MgAlAsSe (space group R3m), temperature: 300, mass of: Mg, mass: 54.9 by Boltzmann equation in PET-MAD, on a structure that the potential relaxed and DFT didn't, with Mg's mass set to 54.9 -> off-diagonal share of the phonon thermal conductivity at 300 K (BTE, machine-learned force field, mass of one atomic species changed) 1.13 %, Γ_4ph/Γ_total of heat-carrying modes (300 K, MLIP-based BTE, modified mass for one element) 13.1 %, Λ50 at 300 K (phonon BTE, MLIP, mass of one element changed) 69.3 nm, a-axis lattice thermal conductivity at 300 K (BTE, machine-learned potential, atomic mass of one element modified) 18.42 W m-1 K-1, b-axis lattice thermal conductivity κ_lat at 300 K with mass substitution on one element (machine-learned interatomic potential, phonon BTE) 18.42 W m-1 K-1, MLIP-based κph parallel to c at 300 K from the Peierls–Boltzmann equation, with one element assigned a different atomic mass 8.83 W m-1 K-1
NbMg₂O₂F₃ (space group Pmn2₁, No. 31), temperature: 300, mass of: Nb, mass: 24.3 by Boltzmann equation in PET-MAD, on a structure that the potential relaxed and DFT didn't, with Nb's mass set to 24.3 -> off-diagonal share of the phonon thermal conductivity at 300 K (BTE, machine-learned force field, mass of one atomic species changed) 3.97 %, Γ_4ph/Γ_total of heat-carrying modes (300 K, MLIP-based BTE, modified mass for one element) 5.5 %, Λ50 at 300 K (phonon BTE, MLIP, mass of one element changed) 18.0 nm, a-axis lattice thermal conductivity at 300 K (BTE, machine-learned potential, atomic mass of one element modified) 18.82 W m-1 K-1, b-axis lattice thermal conductivity κ_lat at 300 K with mass substitution on one element (machine-learned interatomic potential, phonon BTE) 5.01 W m-1 K-1, MLIP-based κph parallel to c at 300 K from the Peierls–Boltzmann equation, with one element assigned a different atomic mass 11.34 W m-1 K-1
GaBO₃ (gallium orthoborate) (space group R-3c, No. 167), temperature: 300, mass of: Ga, mass: 192.0 by Boltzmann equation in PET-MAD, on a structure that the potential relaxed and DFT didn't, with Ga's mass set to 192 -> off-diagonal share of the phonon thermal conductivity at 300 K (BTE, machine-learned force field, mass of one atomic species changed) 2.27 %, Γ_4ph/Γ_total of heat-carrying modes (300 K, MLIP-based BTE, modified mass for one element) 4.1 %, Λ50 at 300 K (phonon BTE, MLIP, mass of one element changed) 41.0 nm, a-axis lattice thermal conductivity at 300 K (BTE, machine-learned potential, atomic mass of one element modified) 12.00 W m-1 K-1, b-axis lattice thermal conductivity κ_lat at 300 K with mass substitution on one element (machine-learned interatomic potential, phonon BTE) 12.00 W m-1 K-1, MLIP-based κph parallel to c at 300 K from the Peierls–Boltzmann equation, with one element assigned a different atomic mass 14.00 W m-1 K-1
Mn₂La₂O₇ (space group Fd-3m, No. 227), temperature: 300, mass of: La, mass: 175.0 by Boltzmann equation in PET-OMat, on a structure that the potential relaxed and DFT didn't, with La's mass set to 175 -> off-diagonal share of the phonon thermal conductivity at 300 K (BTE, machine-learned force field, mass of one atomic species changed) 11.47 %, Γ_4ph/Γ_total of heat-carrying modes (300 K, MLIP-based BTE, modified mass for one element) 8.7 %, Λ50 at 300 K (phonon BTE, MLIP, mass of one element changed) 22.3 nm, a-axis lattice thermal conductivity at 300 K (BTE, machine-learned potential, atomic mass of one element modified) 4.67 W m-1 K-1, b-axis lattice thermal conductivity κ_lat at 300 K with mass substitution on one element (machine-learned interatomic potential, phonon BTE) 4.67 W m-1 K-1, MLIP-based κph parallel to c at 300 K from the Peierls–Boltzmann equation, with one element assigned a different atomic mass 4.67 W m-1 K-1